Simulation summary

Within RPBE + transition-state theory with r2SCAN vibrations, V_AlV_La in cubic Al2La (Fd-3m, #227) (remark: the same calculation in r2SCAN missed its lab check on diffusion in compounds) is found to have a log10(D_defect / cm² s⁻¹) at 300 °C of -9.0.